Calculated properties

Pt5Ir in #12 (at 8 GPa) was studied in HSE12, where its density of states within about 0.2 eV of the Fermi level equals 0.819 states/eV per atom.
Within GAM, W2TaS6 in #8 (+1.6% uniaxial strain along [010]) is found to have a density of states within about 0.2 eV of the Fermi level of 0.297 states/eV per atom.
Sn2InPd3 in #187 (at 2 GPa) was studied in LDA, where its density of states within about 0.2 eV of the Fermi level equals 0.483 states/eV per atom.
Cr2La2C3 in #12 was studied in r²SCAN, where its density of states within about 0.2 eV of the Fermi level equals 0.601 states/eV per atom.
Within r²SCAN, MoNi4 in I4/m (-1% biaxial strain in the (110) plane) is found to have a density of states within about 0.2 eV of the Fermi level of 0.952 states/eV per atom, an energy relative to the unstrained cell of 2.665 meV/atom and a mean in-plane stress, positive in tension of -3.683 GPa.
Y6Mg2N in #225 (-0.8% biaxial strain in the (001) plane) was studied in r2SCAN+SOC, where its density of states within about 0.2 eV of the Fermi level equals 0.805 states/eV per atom, its energy relative to the unstrained cell equals 1.197 meV/atom and its mean in-plane stress, positive in tension equals -0.837 GPa.
NaSn2Te3 in Immm was studied in LDA, where its density of states within about 0.2 eV of the Fermi level equals 0.483 states/eV per atom.
V3Mn3Ge2 in Pmm2 was studied in PBEsol, where its density of states within about 0.2 eV of the Fermi level equals 0.778 states/eV per atom.
PtNbHfS6 in #156 (+1% uniaxial strain along [11-20]) was studied in rev-vdW-DF2, where its density of states within about 0.2 eV of the Fermi level equals 0.292 states/eV per atom, its energy relative to the unstrained cell equals 0.821 meV/atom and its uniaxial stress, positive in tension equals 1.389 GPa.
PdPt2Ni2Ru in #123 (+1% biaxial strain in the (001) plane) was studied in r²SCAN (remark: doubtful), where its density of states within about 0.2 eV of the Fermi level equals 1.282 states/eV per atom, its spin polarisation near the Fermi level equals -57.44 % and its largest spin moment on one atom equals 0.820 μB.
Bi4La5Sb in #71 was studied in PBEsol, where its density of states within about 0.2 eV of the Fermi level equals 0.153 states/eV per atom.
IrCo in #156 was studied in optB88-vdW, where its density of states within about 0.2 eV of the Fermi level equals 1.083 states/eV per atom, its mean Fermi velocity equals 3.505 10⁵ m/s, its spin polarisation near the Fermi level equals -20.49 % and its largest spin moment on one atom equals 1.522 μB.